DFT results

formula  symmetry  functional  remark  result
AuNCO  P21/m  HSE06+D3  -  calculated bandgap 3.84 eV
TiNb3C2N2  Pmm2  r²SCAN+SOC  doubtful: it includes the strain energy of another functional's geometry  E_form -1.08 eV atom⁻¹